Calculated properties

formula, symmetry, system, theory, remark, result, experiment
LiCoTi2O6, No. 146, -, r²SCAN+rVV10, -, density 4.57 g/cm³; energy above competing phases 60 meV/atom; cohesive energy 6.04 eV/atom, -
orthorhombic potassium dihydrogen arsenate, -, -, a switching path (energies and Berry phases in r²SCAN+rVV10), -, ideal switching field 27.4 MV/cm, -
BaPt2Cd2, I4/mmm, -, r²SCAN, -, density 10.49 g/cm³; energy above competing phases -7 meV/atom; cohesive energy 3.75 eV/atom; states at Fermi level 0.39 per eV per atom, -
NaRhO2, No. 166, "temperature: 300, grain: 20", "Boltzmann equation in PET-MAD, on a structure that the potential relaxed and DFT didn't", -, "mean lattice thermal conductivity at 300 K by the Boltzmann equation in a learned potential 38.23 W/(m K); lattice thermal conductivity in its best direction at 300 K by the Boltzmann equation in a learned potential 52.01 W/(m K); lattice thermal conductivity in its worst direction at 300 K by the Boltzmann equation in a learned potential 10.66 W/(m K); ratio of the best direction's lattice thermal conductivity to the worst's at 300 K by the Boltzmann equation in a learned potential 4.88; mean lattice thermal conductivity with one isotope of each element at 300 K by the Boltzmann equation in a learned potential 38.25 W/(m K); mean width of the phonons, as a share of their frequency, at 300 K by the Boltzmann equation in a learned potential 1.2 %", -
Li4MoO5, No. 79, -, r²SCAN+rVV10, -, energy of formation -2.3 eV/atom, -
Pb2SnF6, No. 39, -, r²SCAN, -, net moment 0.0 μB/atom, -
Ho3InAs4, Pm-3m, -, r²SCAN, 4f moments left out, net moment 0.0 μB/atom, -
KNa2, P63/mmc, -, r²SCAN, -, energy of formation 0.0 eV/atom, formation enthalpy -3.13 kJ/mol (C14)
LaIrSi3, No. 107, -, r²SCAN, -, phonon-limited resistivity at 300 K along the best direction in r2SCAN 25.40 μΩ cm; ratio of the highest to the lowest resistivity by direction in r2SCAN 1.1; phonon-limited resistivity at 77 K by Ziman's formula in r2SCAN 3.20 μΩ cm; rise of the phonon-limited resistivity with temperature at 300 K in r2SCAN 0.39 % per K; Drude lifetime of the electrons at 300 K in r2SCAN 10.9 fs; plasma energy in r2SCAN 4.07 eV, -
TaGe2, I4/mcm, -, r²SCAN+rVV10, -, density 10.14 g/cm³; energy above competing phases 266 meV/atom; cohesive energy 5.46 eV/atom; states at Fermi level 0.56 per eV per atom, "TaGe2 (CrSi2 type, P6222): density 11.28 g/cm³ (pycnometric)"
TlNbO4, P2/c, -, r²SCAN, -, density 7.79 g/cm³; energy above competing phases -28 meV/atom; cohesive energy 5.35 eV/atom, -
Sr2CdAs2, No. 36, -, HSE06, -, calculated band gap 1.2 eV, -